Simulation summary

compound	space group	system	theory	remark	result
C	Fd$\bar{3}$m	Zn$_\text{i}$ center, charge state 0, 1×10²⁰ defects per cm³	PBEsol (partly with r2SCAN force constants) + T-matrix and Boltzmann transport	the same calculation in r2SCAN missed its lab check; from a small supercell, whose images affect the defect strongly	relative decrease in lattice thermal conductivity κ$_L$ at 300 K 81 %; additional thermal resistivity at 300 K 1.9 m K/kW
a free-standing (111) film of 5 cation layers cut from monoclinic (P21/c) Hf0.5Zr0.5O2	-	Hf and Zr in alternate planes, in-plane lattice relaxed, with areas as cut, bare	one-shot HSE06 on r2SCAN+rVV10 orbitals and geometries	not checked against measurements; the k-mesh can miss a band edge	ionisation energy (mean of both faces) 7.95 eV; electron affinity E$_{vac}$ − E$_C$ (avg. of both sides) 2.42 eV; calculated band-gap energy (counting any surface states) 5.52 eV